DFT results

ReHgO3 (Pm-3m), substitutional indium impurity at the rhenium site (In_Re), site fraction 1/8
functional: DFT-r2SCAN
remark: doubtful
substitution energy E_sub: -0.29 eV

Al2GaN3 (P3m1), substitutional boron impurity at the gallium site (B_Ga) (site 2 of 2), site fraction 1/8
functional: PET-OMAD-S+D3(BJ) (machine-learned potential)
substitution energy E_sub: 0.23 eV

ZnMg5O6 (C2/m), substitutional fluorine impurity at the oxygen site (F_O) (next to 5 Mg and 1 Zn), site fraction 1/12
functional: DFT-PBEsol
remark: doubtful: it includes the strain energy of another functional's geometry
substitution energy E_sub: 1.85 eV

gamma-dinickel orthosilicate, substitutional bismuth impurity at the nickel site (Bi_Ni), site fraction 1/8
functional: WC
remark: doubtful: it includes the strain energy of another functional's geometry
substitution energy E_sub: 1.38 eV

α′-InAg3, substitutional cadmium impurity at the indium site (Cd_In), site fraction 1/8
functional: PET-OMAD-S (machine-learned potential)
substitution energy E_sub: -0.06 eV

CaAu2Cd (Fm-3m), Li substituting for Au, 1 in 16
functional: DFT-PBEsol
substitution energy E_sub: 0.27 eV

ZnCd5Se6 (R3), substitutional aluminum impurity at the cadmium site (Al_Cd) (site 2 of 3), site fraction 1/10
functional: SevenNet-0+D3(BJ) (machine-learned potential)
substitution energy E_sub: -0.57 eV

Pd4Al3Ge (R3), Ga substituting for Ge, 1 in 4
functional: MACE-MPA-0 (machine-learned potential)
substitution energy E_sub: -0.57 eV